DFT results

K2VO2(PO4) (P21/c) by r2SCAN => ⟨V$_{Bader}$⟩(K) 20.5 Å3, ⟨V$_{Bader}$⟩(V) 7.3 Å3, ⟨V$_{Bader}$⟩(P) 2.9 Å3, ⟨V$_{Bader}$⟩(O) 17.9 Å3
Fe$_4$Co$_3$ (R-3m) by r2SCAN => ⟨V$_{Bader}$⟩(Fe) 11.2 Å3, ⟨V$_{Bader}$⟩(Co) 11.6 Å3
KV(SO$_4$)$_2$ (C2/m) by r2SCAN+U => ⟨V$_{Bader}$⟩(K) 20.1 Å3, ⟨V$_{Bader}$⟩(V) 7.9 Å3, ⟨V$_{Bader}$⟩(S) 3.5 Å3, ⟨V$_{Bader}$⟩(O) 15.6 Å3
KIn$_2$CrCl$_6$ (P2$_1$/c) by r2SCAN+U+rVV10 => ⟨V$_{Bader}$⟩(K) 21.0 Å3, ⟨V$_{Bader}$⟩(In) 30.1 Å3, ⟨V$_{Bader}$⟩(Cr) 9.2 Å3, ⟨V$_{Bader}$⟩(Cl) 30.0 Å3
C$_7$H$_8$CuIN$_2$O$_2$ (P-1) by r2SCAN+rVV10 => ⟨V$_{Bader}$⟩(N) 14.7 Å3, ⟨V$_{Bader}$⟩(H) 5.5 Å3, ⟨V$_{Bader}$⟩(Cu) 14.3 Å3, ⟨V$_{Bader}$⟩(C) 8.8 Å3, ⟨V$_{Bader}$⟩(O) 15.0 Å3, ⟨V$_{Bader}$⟩(I) 41.7 Å3
PbPdUO$_6$ (P-31c) by r2SCAN => ⟨V$_{Bader}$⟩(Pb) 21.9 Å3, ⟨V$_{Bader}$⟩(Pd) 11.2 Å3, ⟨V$_{Bader}$⟩(U) 14.5 Å3, ⟨V$_{Bader}$⟩(O) 14.7 Å3
CdCo$_3$P$_8$O$_{24}$ (C2) by r2SCAN+U => ⟨V$_{Bader}$⟩(Cd) 13.9 Å3, ⟨V$_{Bader}$⟩(Co) 9.2 Å3, ⟨V$_{Bader}$⟩(P) 2.8 Å3, ⟨V$_{Bader}$⟩(O) 15.5 Å3
TaV$_{14}$Mo (Cmmm) by r2SCAN => ⟨V$_{Bader}$⟩(Ta) 18.6 Å3, ⟨V$_{Bader}$⟩(V) 13.2 Å3, ⟨V$_{Bader}$⟩(Mo) 19.5 Å3
YRu$_4$Si$_2$ (P4$_2$/mnm) by r2SCAN => ⟨V$_{Bader}$⟩(Y) 14.2 Å3, ⟨V$_{Bader}$⟩(Ru) 16.7 Å3, ⟨V$_{Bader}$⟩(Si) 13.2 Å3
InTe$_2$O$_5$F (C222$_1$) by r2SCAN => ⟨V$_{Bader}$⟩(In) 11.6 Å3, ⟨V$_{Bader}$⟩(Te) 17.5 Å3, ⟨V$_{Bader}$⟩(O) 14.3 Å3, ⟨V$_{Bader}$⟩(F) 14.7 Å3
Rb$_3$BiPu$_3$Se$_8$ (C2/m) by r2SCAN+rVV10 => ⟨V$_{Bader}$⟩(Rb) 29.2 Å3, ⟨V$_{Bader}$⟩(Bi) 24.0 Å3, ⟨V$_{Bader}$⟩(Pu) 21.2 Å3, ⟨V$_{Bader}$⟩(Se) 38.2 Å3
AuSbTe (P2$_1$/c) by r2SCAN+rVV10 => ⟨V$_{Bader}$⟩(Au) 25.7 Å3, ⟨V$_{Bader}$⟩(Sb) 28.2 Å3, ⟨V$_{Bader}$⟩(Te) 33.8 Å3
Ra2YOsO6 (Fm-3m) by r2SCAN => ⟨V$_{Bader}$⟩(Ra) 24.9 Å3, ⟨V$_{Bader}$⟩(Y) 12.0 Å3, ⟨V$_{Bader}$⟩(Os) 10.6 Å3, ⟨V$_{Bader}$⟩(O) 13.1 Å3
Pd$_8$ZnAs$_2$ (Cm) by r2SCAN => ⟨V$_{Bader}$⟩(Pd) 16.0 Å3, ⟨V$_{Bader}$⟩(Zn) 12.0 Å3, ⟨V$_{Bader}$⟩(As) 14.2 Å3
Ag$_4$ScF$_7$ (C2/m) by r2SCAN => ⟨V$_{Bader}$⟩(Ag) 19.2 Å3, ⟨V$_{Bader}$⟩(Sc) 7.9 Å3, ⟨V$_{Bader}$⟩(F) 13.4 Å3
HgVO$_3$ (P-1) by r2SCAN+rVV10 => ⟨V$_{Bader}$⟩(Hg) 21.9 Å3, ⟨V$_{Bader}$⟩(V) 6.9 Å3, ⟨V$_{Bader}$⟩(O) 13.8 Å3